## In-Ga-Zn oxide (amorphous, 1:1:4 metal atomic ratio), Ga atom (bonded to 4 O at 1.84 to 1.88 Å) (the higher in coupling of 2 such), no defects, quench #6
HSE06 on r2SCAN geometries results
remark: such values missed their lab check; a learned potential made the glass
C_Q (e²qQ/h) of ⁷¹Ga: 15.7 MHz

## interfacial As dangling bond (two Ga and one As back-bond) in Al₂O₃ on As-terminated GaAs(001), 1.6 Å into the GaAs from interface 2, the lower As-terminated (001) face of GaAs against Al2O3, total charge 0, reaction: among the atoms of As-H + HF, a step that breaks As-H, As-H, Ga-As and Al-F and forms As-As, As-H, Ga-H, Al-F, O-Al and Al-F
r2SCAN results
remark: one path at one site in one model; a more direct path may be much lower; an end point may not be fully relaxed; more than one step, with one saddle converged; the path dips below its start; only H's modes are counted, with one too many at the saddle; not checked against measurements
ΔZPE of the forward barrier for H: -0.026 eV
ΔZPE of the forward barrier for D: -0.018 eV
zero-point energy correction to the reverse barrier for hydrogen: -0.012 eV
change in reverse barrier height due to zero-point energy, D case: -0.009 eV
zero-point energy of the products minus that of the reactants, with hydrogen: -0.013 eV
ZPE correction to ΔE_rxn with D in place of H: -0.010 eV

## (0001) surface of β-Si₃N₄ bearing 6.0 OH and 6.0 NH per nm², one impact of a neutral 50 eV Ar atom, θ_i = 0°, aimed at a spot 0.1 Å from the highest-lying Si atom, trajectory line 0.96 Å from O lying 1.2 Å above the top and 1.84 Å from H lying 1.1 Å above the top, T = 0 K, depth counted down from the host's highest atom, negative above it
r2SCAN molecular dynamics results
remark: one trajectory, not a mean
potential energy gained by the system at time 215.9 fs: 15.93 eV

## vitreous MgAl₂O₄, one H2O molecule, solute at rest in its lowest-energy site in one amorphous cell, centred 1.96 Å from the nearest atom of the solute-free host, minimum solute–host separation r(H–O) = 1.49 Å
r2SCAN+rVV10 results
remark: a learned potential made the glass; for the intact gas, which may also react with the glass
7th highest harmonic frequency of the guest (host atoms fixed): 500 cm⁻¹
8th highest harmonic frequency of the guest (host atoms fixed): 290 cm⁻¹
9th highest harmonic frequency of the guest (host atoms fixed): 180 cm⁻¹

## AlSb (space group F-43m), cleavage on the (100) plane, with a stepped cut in a cell of 6.18 × 6.18 Å
r2SCAN+rVV10 on r2SCAN geometries results
remark: not checked against measurements; the clean faces are a reconstruction, which may need heat to form; may depend on the slab's thickness
relaxed work of separation W_sep for the lowest-energy structure found with r2SCAN (both surfaces combined): 1.963 J m-2

## tantalum nitride (space group P6̄2m, no. 189), vacancy-mediated calcium diffusion, occupying the Ta lattice site, associated with a missing Ta atom
optB86b-vdW on r2SCAN geometries results
remark: not checked against measurements; may not be converged with the cell's size
vacancy–solute binding energy, positive for attraction: -0.45 eV

## a regular Si-O bond near the interface of HfO2/SiO2 on Si0.75Ge0.25(001) strained to Si, 1.7 Å into the amorphous SiO2 from interface 1, the upper (001) face of Si0.75Ge0.25 against SiO2, total charge 0, reaction: among the atoms of Si-O + H2, a step that breaks Hf-H and H-H and forms O-H and Si-H
r2SCAN + harmonic transition-state theory results
remark: one path at one site in one model; a more direct path may be much lower; only H's modes are counted; no tunnelling; not checked against measurements
forward kinetic isotope effect, k_H/k_D, at 125 °C: 1.6
forward kinetic isotope effect, k_H/k_D, at 400 °C: 1.8
deuterium kinetic isotope effect (k_H/k_D) for the backward reaction at 125 °C: 3.3
deuterium kinetic isotope effect (k_H/k_D) for the backward reaction at 400 °C: 2.2

## amorphous SrTiO₃ with one added Ru atom, total charge +2, sample mean over the set of cells
DD-PBE0 on r2SCAN geometries results
remark: not checked against measurements; a learned potential made the glass; a lower path may be missing
overall barrier to travel 10 Å from the most stable position: 2.98 eV